Calculated properties

Formula	Symmetry	System	Functional	Remark	Result	observed
Ti2AlN	P63/mmc	-	PBEsol on rescaled r2SCAN geometries	-	formation energy per atom -1.29 eV/atom	-
TiTaN2	I4_1/amd, No. 141	chemically ordered alloy	RPBE on r2SCAN geometries	-	formation energy per atom -1.12 eV/atom	-
copper(II) bromide (CuBr2)	C2/m, No. 12	-	r2SCAN+rVV10//rev-vdW-DF2	not checked against measurements; has imaginary modes; open d shells are described poorly without a U	formation energy per atom (from solid Cu and Br₂ gas) -0.62 eV/atom	-
niobium pentaiodide (NbI5)	P-1, No. 2	-	rev-vdW-DF2	not checked against measurements; has imaginary modes	formation energy per atom (from solid Nb and I₂ gas) -0.77 eV/atom	-
β-tungsten diphosphide	-	-	RPBE//rev-vdW-DF2	not checked against measurements	formation energy per atom (from solid W and black phosphorus) -0.37 eV/atom	-
titanium carbide (TiC)	Fm-3m, No. 225	-	r2SCAN meta-GGA	-	formation energy per atom -1.03 eV/atom	formation enthalpy = -185 kJ/mol (NaCl type, 298 K)
Rh3Si4	Pnma, No. 62	-	rev-vdW-DF2	-	formation energy per atom -0.67 eV/atom	-
ScZn12	I4/mmm, No. 139	-	RPBE//rev-vdW-DF2	not checked against measurements	formation energy per atom -0.12 eV/atom	-
cobalt aluminide (CoAl)	Pm-3m, No. 221	-	r2SCAN+rVV10 on rescaled r2SCAN geometries	run without spin, though r2SCAN would give the crystal moments	formation energy per atom -0.56 eV/atom	formation enthalpy = -26.4 kcal/mol (298 K)
WAl4	Cm, No. 8	-	r2SCAN+rVV10//rev-vdW-DF2	-	formation energy per atom -0.14 eV/atom	-
Cu2Al3	P-3m1, No. 164	-	RPBE//rev-vdW-DF2	-	formation energy per atom -0.15 eV/atom	-
C40 tantalum disilicide	-	-	optB88-vdW//rev-vdW-DF2 in VASP	-	formation energy per atom -0.34 eV/atom	formation enthalpy = -119.3 kJ/mol (hexagonal)